Task: estimate the r2SCAN with spin–orbit coupling result for orthorhombic ordered SnSe0.5S1.5 (Pmn2_1, No. 31).
Answer: magnitude of the valence-band spin splitting 4 meV, spin-splitting energy ΔE (CB) 15 meV and spin-splitting parameter α of the conduction band 0.32 eV Å

Task: estimate the r2SCAN with spin–orbit coupling result for monoclinic C3H5N13O2 (C2/c, No. 15).
Answer: magnitude of the valence-band spin splitting 0.00 meV, valence-band spin-splitting strength αv 0.00 eV Å, spin-splitting energy ΔE (CB) 0.00 meV and spin-splitting parameter α of the conduction band 0.00 eV Å

Q: What does r2SCAN with spin–orbit coupling give for Ca2AlGeP (P21/m)?
A: The magnitude of the valence-band spin splitting is 0.00 meV, the valence-band spin-splitting strength αv is 0.00 eV Å, the spin-splitting energy ΔE (CB) is 0.00 meV and the spin-splitting parameter α of the conduction band is 0.00 eV Å.

Task: estimate the r2SCAN with spin–orbit coupling result for darapskite (Na3(NO3)(SO4)·H2O).
Answer: magnitude of the valence-band spin splitting 0.00 meV, valence-band spin-splitting strength αv 0.00 eV Å, spin-splitting energy ΔE (CB) 0.00 meV and spin-splitting parameter α of the conduction band 0.00 eV Å

Q: What does r2SCAN with spin–orbit coupling give for ZnCrO4 (P21/c)?
A: The magnitude of the valence-band spin splitting is 0.00 meV, the valence-band spin-splitting strength αv is 0.00 eV Å, the spin-splitting energy ΔE (CB) is 0.00 meV and the spin-splitting parameter α of the conduction band is 0.00 eV Å.

Task: estimate the r2SCAN with spin–orbit coupling result for K2SrCr2O8 (R-3m).
Answer: magnitude of the valence-band spin splitting 0.00 meV, valence-band spin-splitting strength αv 0.00 eV Å, spin-splitting energy ΔE (CB) 0.00 meV and spin-splitting parameter α of the conduction band 0.00 eV Å

Q: What does r2SCAN with spin–orbit coupling give for triclinic C11H9Cl2N3O4 (P-1, No. 2)?
A: The magnitude of the valence-band spin splitting is 0.00 meV, the valence-band spin-splitting strength αv is 0.00 eV Å, the spin-splitting energy ΔE (CB) is 0.00 meV and the spin-splitting parameter α of the conduction band is 0.00 eV Å.

Task: estimate the r2SCAN with spin–orbit coupling result for hexagonal AgI (silver(I) iodide) (P6_3mc, No. 186).
Answer: magnitude of the valence-band spin splitting 0.00 meV and spin-splitting energy ΔE (CB) 0.00 meV

Task: estimate the r2SCAN with spin–orbit coupling result for tetragonal RbTcO2F4 (P-42_1m, No. 113).
Answer: magnitude of the valence-band spin splitting 0.00 meV and spin-splitting energy ΔE (CB) 8 meV

Q: What does r2SCAN with spin–orbit coupling give for orthorhombic Sr2ZnSnS5 (Cmc2_1, No. 36)?
A: The magnitude of the valence-band spin splitting is 0.00 meV and the spin-splitting energy ΔE (CB) is 0.00 meV.

Task: estimate the r2SCAN with spin–orbit coupling result for HgHfS2 (P3m1).
Answer: magnitude of the valence-band spin splitting 1 meV, spin-splitting energy ΔE (CB) 0.00 meV and spin-splitting parameter α of the conduction band 0.08 eV Å

Q: What does r2SCAN with spin–orbit coupling give for orthorhombic SrZnOS (strontium zinc oxysulfide) (Pnma, No. 62)?
A: The magnitude of the valence-band spin splitting is 0.00 meV, the valence-band spin-splitting strength αv is 0.00 eV Å, the spin-splitting energy ΔE (CB) is 0.00 meV and the spin-splitting parameter α of the conduction band is 0.00 eV Å.

Q: What does r2SCAN with spin–orbit coupling give for monoclinic Lu2Ti4O11 (C2/c, No. 15)?
A: The magnitude of the valence-band spin splitting is 0.00 meV, the valence-band spin-splitting strength αv is 0.00 eV Å, the spin-splitting energy ΔE (CB) is 0.00 meV and the spin-splitting parameter α of the conduction band is 0.00 eV Å.

Task: estimate the r2SCAN with spin–orbit coupling result for orthorhombic C10H8N2S2 (C222_1, No. 20).
Answer: magnitude of the valence-band spin splitting 0.00 meV and spin-splitting energy ΔE (CB) 0.00 meV

Q: What does r2SCAN with spin–orbit coupling give for orthorhombic YPoBr (Pmmn, No. 59)?
A: The magnitude of the valence-band spin splitting is 0.00 meV, the valence-band spin-splitting strength αv is 0.00 eV Å, the spin-splitting energy ΔE (CB) is 0.00 meV and the spin-splitting parameter α of the conduction band is 0.00 eV Å.

Q: What does r2SCAN with spin–orbit coupling give for rhombohedral Cs3Ag3Sb2 (R-3m, No. 166)?
A: The magnitude of the valence-band spin splitting is 0.00 meV, the valence-band spin-splitting strength αv is 0.00 eV Å, the spin-splitting energy ΔE (CB) is 0.00 meV and the spin-splitting parameter α of the conduction band is 0.00 eV Å.

Q: What does r2SCAN with spin–orbit coupling give for monoclinic KNbOCl4 (C2, No. 5)?
A: The magnitude of the valence-band spin splitting is 6 meV and the spin-splitting energy ΔE (CB) is 0.00 meV.

Task: estimate the r2SCAN with spin–orbit coupling result for monoclinic C15H17N3O4S (P2_1, No. 4).
Answer: magnitude of the valence-band spin splitting 0.00 meV and spin-splitting energy ΔE (CB) 0.00 meV

Q: What does r2SCAN with spin–orbit coupling give for VOF3 (Cm)?
A: The magnitude of the valence-band spin splitting is 1 meV and the spin-splitting energy ΔE (CB) is 1 meV.

Task: estimate the r2SCAN with spin–orbit coupling result for C32H16Cl2N8Sn (P-1).
Answer: magnitude of the valence-band spin splitting 0.00 meV, valence-band spin-splitting strength αv 0.00 eV Å, spin-splitting energy ΔE (CB) 0.00 meV and spin-splitting parameter α of the conduction band 0.00 eV Å

Task: estimate the r2SCAN with spin–orbit coupling result for trigonal Ba3ZnNb2O9 (barium zinc niobium oxide) (P-3m1, No. 164).
Answer: magnitude of the valence-band spin splitting 0.00 meV, valence-band spin-splitting strength αv 0.00 eV Å, spin-splitting energy ΔE (CB) 0.00 meV and spin-splitting parameter α of the conduction band 0.00 eV Å

Task: estimate the r2SCAN with spin–orbit coupling result for monoclinic C13H9NO2 (P2_1, No. 4).
Answer: magnitude of the valence-band spin splitting 0.00 meV and spin-splitting energy ΔE (CB) 0.00 meV

Task: estimate the r2SCAN with spin–orbit coupling result for triclinic Cs3H2I3 (P-1, No. 2).
Answer: magnitude of the valence-band spin splitting 0.00 meV, valence-band spin-splitting strength αv 0.00 eV Å, spin-splitting energy ΔE (CB) 0.00 meV and spin-splitting parameter α of the conduction band 0.00 eV Å

Q: What does r2SCAN with spin–orbit coupling give for tetragonal CuGaCl4 (P-42c, No. 112)?
A: The magnitude of the valence-band spin splitting is 0.00 meV and the spin-splitting energy ΔE (CB) is 0.00 meV.

Task: estimate the r2SCAN with spin–orbit coupling result for Hf2ON2 (P1).
Answer: magnitude of the valence-band spin splitting 23 meV, spin-splitting energy ΔE (CB) 0.00 meV and spin-splitting parameter α of the conduction band 0.09 eV Å

Q: What does r2SCAN with spin–orbit coupling give for tetragonal ordered Hf0.5Zr0.5GeO4 (I-4m2, No. 119)?
A: The magnitude of the valence-band spin splitting is 0.00 meV and the spin-splitting energy ΔE (CB) is 0.00 meV.

Task: estimate the r2SCAN with spin–orbit coupling result for monoclinic Y2AgNpO8 (C2/m, No. 12) (remark: Its Ag is formally divalent, but has no moment here. Opposed spins weren't tried, and may lie lower and have a far wider gap, so this state and its values may be false).
Answer: magnitude of the valence-band spin splitting 0.00 meV, valence-band spin-splitting strength αv 0.00 eV Å, spin-splitting energy ΔE (CB) 0.00 meV and spin-splitting parameter α of the conduction band 0.00 eV Å

Q: What does r2SCAN with spin–orbit coupling give for NaAlB14 (Imma)?
A: The magnitude of the valence-band spin splitting is 0.00 meV, the valence-band spin-splitting strength αv is 0.00 eV Å, the spin-splitting energy ΔE (CB) is 0.00 meV and the spin-splitting parameter α of the conduction band is 0.00 eV Å.

Q: What does r2SCAN with spin–orbit coupling give for tetragonal C3H2O4 (P4_12_12, No. 92)?
A: The magnitude of the valence-band spin splitting is 2 meV and the spin-splitting energy ΔE (CB) is 0.00 meV.

Task: estimate the r2SCAN with spin–orbit coupling result for orthorhombic La2P4O13 (lanthanum tetraphosphate) (C222_1, No. 20).
Answer: magnitude of the valence-band spin splitting 0.00 meV and spin-splitting energy ΔE (CB) 0.00 meV

Task: estimate the r2SCAN with spin–orbit coupling result for C16H18FN (C2).
Answer: magnitude of the valence-band spin splitting 0.00 meV and spin-splitting energy ΔE (CB) 0.00 meV

Task: estimate the r2SCAN with spin–orbit coupling result for orthorhombic RbCa2GaO4 (Cmcm, No. 63).
Answer: magnitude of the valence-band spin splitting 0.00 meV, valence-band spin-splitting strength αv 0.00 eV Å, spin-splitting energy ΔE (CB) 0.00 meV and spin-splitting parameter α of the conduction band 0.00 eV Å